First-principles data

Crystal; Space group; Case; Method; Remark; Result; lab value
LaCoGa5; P4/mmm; -; DFT-r2SCAN; -; average DOS within approximately ±0.2 eV of the Fermi level 0.319 states/eV per atom; -
Sr2CdSn3; Cm; -; DFT-r2SCAN; -; "average DOS within approximately ±0.2 eV of the Fermi level 0.291 states/eV per atom; unscreened plasma energy averaged over polarisation directions 2.238 eV; orientationally averaged ρλ figure of merit 53.10 10⁻¹⁶ Ω m²"; -
KLu2FeSe6; R-3; -; DFT-r2SCAN; -; "average DOS within approximately ±0.2 eV of the Fermi level 0.589 states/eV per atom; degree of spin polarisation around EF 45.76 %; largest atomic spin magnetic moment 3.479 μB"; -
AlGa2; Fd-3m; -; MN12-SX; -; average DOS within approximately ±0.2 eV of the Fermi level 0.328 states/eV per atom; -
La3GaO; Pm-3m; -; DFT (LDA); -; "average DOS within approximately ±0.2 eV of the Fermi level 0.612 states/eV per atom; polycrystalline shear modulus in the Voigt-Reuss-Hill approximation 39.65 GPa; VRH-averaged elastic modulus E 102.2 GPa; C11 157.1 GPa; C12 42.40 GPa; C44 30.86 GPa"; -
Hf2VSe4Te2; P3m1; -; optB88-vdW; -; "average DOS within approximately ±0.2 eV of the Fermi level 0.420 states/eV per atom; degree of spin polarisation around EF 61.72 %; largest atomic spin magnetic moment 1.396 μB"; -
A15 Fe; -; -; DFT-HSE06; -; "average DOS within approximately ±0.2 eV of the Fermi level 0.367 states/eV per atom; degree of spin polarisation around EF -36.14 %; largest atomic spin magnetic moment 3.164 μB"; Fe (γ, Fm-3m): ordered moment = 0.7 μB (for Fe, neutron diffraction)
TaRh2B4; Immm; -; DFT-PBEsol; -; "average DOS within approximately ±0.2 eV of the Fermi level 0.218 states/eV per atom; polycrystalline shear modulus in the Voigt-Reuss-Hill approximation 171.2 GPa; VRH-averaged elastic modulus E 435.9 GPa; VRH Poisson's ratio 0.274; longitudinal acoustic velocity (polycrystalline average) 7.096 km/s; S-wave velocity of the polycrystalline material 3.962 km/s"; -
D019 Ti3In; P63/mmc; -; DFT-PBEsol; -; average DOS within approximately ±0.2 eV of the Fermi level 0.993 states/eV per atom; -
HfZr3; Pmm2; -; sX-LDA; -; average DOS within approximately ±0.2 eV of the Fermi level 0.763 states/eV per atom; -
Cu3Ni; Pm-3m; in the Cu3Al lattice; DFT-PBEsol; -; "average DOS within approximately ±0.2 eV of the Fermi level 0.626 states/eV per atom; average vF 3.822 10⁵ m/s; largest atomic spin magnetic moment 0.000 μB"; -
B3AlN3As; Cm; -; r2SCAN+D3(BJ)-ATM; -; average DOS within approximately ±0.2 eV of the Fermi level 0.013 states/eV per atom; -
ZrMoGe2Si2; C2/m; -; DFT-HSE06; -; average DOS within approximately ±0.2 eV of the Fermi level 0.247 states/eV per atom; -
TiAuCl6; P-1; in the ZrAuCl6 lattice; rVV10; -; "average DOS within approximately ±0.2 eV of the Fermi level 0.362 states/eV per atom; degree of spin polarisation around EF 9.23 %; largest atomic spin magnetic moment 0.311 μB"; -
V2GaC MAX phase; -; biaxial ε∥ = -1.5%, (0001) plane; optB86b-vdW; -; "average DOS within approximately ±0.2 eV of the Fermi level 0.587 states/eV per atom; E(ε) − E(0) 5.578 meV/atom; direction-averaged in-plane stress σip (positive for tension) -5.043 GPa"; -
Hf4N2AsTe; P-6m2; -; DFT-HSE06; -; average DOS within approximately ±0.2 eV of the Fermi level 0.337 states/eV per atom; -
HfPtCu2; P4/mmm; -; BEEF-vdW; -; "average DOS within approximately ±0.2 eV of the Fermi level 0.958 states/eV per atom; average vF 3.068 10⁵ m/s"; -
Ta4Mo; R-3m; uniaxially strained by +2.25% along [11-20], zero transverse strain; rev-vdW-DF2; -; average DOS within approximately ±0.2 eV of the Fermi level 1.114 states/eV per atom; -
SrGaB2O6; R-3; +0.5% biaxial strain in the (0001) plane; MVS; -; average DOS within approximately ±0.2 eV of the Fermi level 0.738 states/eV per atom; -
CaLaTeSe; R3m; -; DFT (LDA); -; "average DOS within approximately ±0.2 eV of the Fermi level 0.422 states/eV per atom; average vF 5.391 10⁵ m/s"; -
IrCu; I4_1/amd; in the IrRh lattice; DFT-r2SCAN; -; "average DOS within approximately ±0.2 eV of the Fermi level 0.970 states/eV per atom; average vF 2.842 10⁵ m/s; unscreened plasma energy averaged over polarisation directions 4.395 eV; ab-plane unscreened plasma frequency 4.643 eV; c-axis unscreened plasma energy 3.852 eV; orientationally averaged ρλ figure of merit 9.787 10⁻¹⁶ Ω m²"; -
Ti3Ta2Zn; Cmmm; -; DFT-r2SCAN; doubtful: the cells may differ in a second way, such as a distortion that only some of them made, so their differences needn't come from the stated change; "average DOS within approximately ±0.2 eV of the Fermi level 1.117 states/eV per atom; unscreened plasma energy averaged over polarisation directions 3.441 eV; orientationally averaged ρλ figure of merit 11.71 10⁻¹⁶ Ω m²"; -
NiInAs; P4/nmm; -; GAM; -; average DOS within approximately ±0.2 eV of the Fermi level 0.447 states/eV per atom; -
Fe3In; Pm-3m; -; MS-B86bl; -; "average DOS within approximately ±0.2 eV of the Fermi level 0.533 states/eV per atom; average vF 3.388 10⁵ m/s; degree of spin polarisation around EF -45.56 %; largest atomic spin magnetic moment 2.511 μB"; -
Ca3AgAl3Sn2; P-62m; -; DFT-r2SCAN; -; average DOS within approximately ±0.2 eV of the Fermi level 0.219 states/eV per atom; -
HgZn2Sn2Te5; Imm2; -; DFT-HSE06; doubtful; average DOS within approximately ±0.2 eV of the Fermi level 0.220 states/eV per atom; -
Ta2TiC3; I4/mmm; -; DFT-HSE06; -; average DOS within approximately ±0.2 eV of the Fermi level 0.255 states/eV per atom; -
RhAgCu4; P4/mmm; -; DFT-r2SCAN; -; "average DOS within approximately ±0.2 eV of the Fermi level 0.648 states/eV per atom; unscreened plasma energy averaged over polarisation directions 5.632 eV; ab-plane unscreened plasma frequency 6.059 eV; c-axis unscreened plasma energy 4.661 eV; orientationally averaged ρλ figure of merit 8.988 10⁻¹⁶ Ω m²; resistivity–mean free path product in the basal plane 7.639 10⁻¹⁶ Ω m²"; -
In3AlN3P; P3m1; -; MN15-L; -; average DOS within approximately ±0.2 eV of the Fermi level 0.073 states/eV per atom; -
Pd3Si2; R-3m; -1.2% biaxial strain in the (0001) plane; DFT-HSE06; -; "average DOS within approximately ±0.2 eV of the Fermi level 0.307 states/eV per atom; direction-averaged in-plane stress σip (positive for tension) -3.121 GPa"; -
BaAg3Ga; I4mm; -; PBEsol+SOC; -; average DOS within approximately ±0.2 eV of the Fermi level 0.515 states/eV per atom; -
Al3Rh2; P-3m1; -; optB88-vdW; -; average DOS within approximately ±0.2 eV of the Fermi level 0.567 states/eV per atom; -